Calculated properties

Q: What does DFT-HSE06 give for L12 NbRu3 [Pm-3m] (-0.8% biaxial strain in the (111) plane) (remark: without LO-TO splitting)?
A: The top zone-centre optical mode is 214 cm⁻¹.

Task: estimate the HSEsol result for HfSc3Ir2 [Fmm2].
Answer: lowest ω_opt(Γ) (< 0 if imaginary) 106.4 cm⁻¹

Task: estimate the DFT-r2SCAN result for MgCd3S2Te2 [Pm] (on the lattice of MgZn3S2Te2).
Answer: mean NN distance 2.466 Å and average distance from the Cd site to its 4 nearest neighbors 2.561 Å

Q: What does DFT-HSE06 give for AcTlTe2 [R-3m]?
A: The mean atomic volume is 40.7 Å³ per atom.